Calculated properties

Calculations on bcc Mo(211) with one adsorbed S atom per cell (146 Å² surface cell) with LAK + Boltzmann transport (remark: the same calculation in r2SCAN missed its lab check) yield a diffuseness 1 - p of electron scattering (share of drift momentum lost, 0 if specular) of 0.520, an added resistivity times thickness per surface of a thick film (averaged over current directions) of 6.17 μΩ cm nm, an added resistivity times thickness per surface of a thick film (current along [1-1-1]) of 5.48 μΩ cm nm, an added resistivity times thickness per surface of a thick film (current along [01-1]) of 6.87 μΩ cm nm, a diffuse-scattering cross-section per defect of 22.8 Å² and a rise in resistivity times thickness over the clean surface's, scaled to one defect per nm² of 2.71 μΩ cm nm.